Simulation summary

Task: estimate the harmonic transition-state theory on rev-vdW-DF2 result for the reaction MoCp(CO)2(NO)* → MoCp(CO)(NO)* + CO* on Mo(110) precovered with 1.7 (Cp) per nm² (1.75 nm² cell) (remark: this method missed its lab check on clean surfaces' barriers; may be too fast, as any rise to the separated fragments isn't counted).
Answer: log10 of the reactive sticking coefficient at 300 °C, neglecting site blocking by the layer 0.0

Q: What does harmonic transition-state theory on r²SCAN+rVV10//rev-vdW-DF2 give for the reaction N2H4* → 2 NH2* on Ru(0001) precovered with 1.3 (EtCp) per nm² (1.59 nm² cell) (remark: the same calculation in rev-vdW-DF2 missed its lab check on clean surfaces' barriers; any barrier to entering the layer is left out)?
A: The log10 of the reactive sticking coefficient at 300 °C, neglecting site blocking by the layer is 0.0.

Q: What does harmonic transition-state theory on rev-vdW-DF2 give for the reaction ZnCl2* → ZnCl* + Cl* on Rh(111) precovered with 11.9 Zn per nm² (1.01 nm² cell) (remark: this method missed its lab check on clean surfaces' barriers; the surface itself rearranges)?
A: The log10 of the reaction probability per incident gas molecule at 300 °C is 0.0.